First-principles data

When trigonal Ge3Ta5C5Sn3 [P3m1] (at p = 2 GPa) is calculated with rev-vdW-DF2, the lattice parameter along the a axis is 3.310 Å, the lattice parameter c is 29.42 Å, the calculated density is 9.154 g/cm³, the average nearest-neighbor distance ⟨dNN⟩ is 2.221 Å, the shortest Ta nearest-neighbour distance is 2.035 Å and the maximum first-shell Ta–neighbour separation r_max is 2.747 Å.
We ran GGA-PBE on tetragonal LiAu3 [I4/mmm] ((001) biaxial strain, ε = +1.5%) and found that its lattice parameter along the a axis is 4.068 Å, its lattice parameter c is 8.228 Å, its calculated density is 14.58 g/cm³, its average nearest-neighbor distance ⟨dNN⟩ is 2.876 Å, its shortest Au nearest-neighbour distance is 2.876 Å and its maximum first-shell Au–neighbour separation r_max is 2.893 Å.
When monoclinic HfTiV2Si4 [Pm] is calculated with GGA-PBEsol, the lattice parameter along the a axis is 4.943 Å, the unit-cell edge length b is 3.646 Å, the lattice parameter c is 6.328 Å, the calculated density is 6.415 g/cm³, the average nearest-neighbor distance ⟨dNN⟩ is 2.458 Å and the β (conventional cell) is 90.62 degrees.
We ran GGA-PBE on orthorhombic Pt3Cd3In2 [Pmm2] (-0.5% uniaxial deformation along [010]) and found that its lattice parameter along the a axis is 4.852 Å, its unit-cell edge length b is 6.104 Å, its lattice parameter c is 5.112 Å, its calculated density is 12.64 g/cm³, its average nearest-neighbor distance ⟨dNN⟩ is 2.856 Å and its shortest Cd nearest-neighbour distance is 2.878 Å.
We ran GGA-PBE on B6N5P [Cm] (+2.4% biaxial strain in the (001) plane) and found that its lattice parameter along the a axis is 10.26 Å, its unit-cell edge length b is 2.728 Å, its lattice parameter c is 6.392 Å, its calculated density is 3.210 g/cm³, its average nearest-neighbor distance ⟨dNN⟩ is 1.615 Å and its shortest P nearest-neighbour distance is 1.811 Å.
We ran GGA-PBEsol on Sn3P4 [I-43d] (at 20 GPa) and found that its lattice parameter along the a axis is 7.745 Å, its calculated density is 6.863 g/cm³, its average nearest-neighbor distance ⟨dNN⟩ is 2.597 Å and its average P-site bond length (3 nearest neighbors) is 2.597 Å.
When L12 Mg3In [Pm-3m] is calculated with GGA-PBE, the lattice parameter along the a axis is 4.501 Å, the calculated density is 3.419 g/cm³ and the average nearest-neighbor distance ⟨dNN⟩ is 3.183 Å.
When hexagonal SbTaBi2Cl2 [P-6m2] is calculated with PBE+D3(BJ), the lattice parameter along the a axis is 3.330 Å, the lattice parameter c is 14.93 Å, the calculated density is 9.167 g/cm³ and the average nearest-neighbor distance ⟨dNN⟩ is 2.969 Å.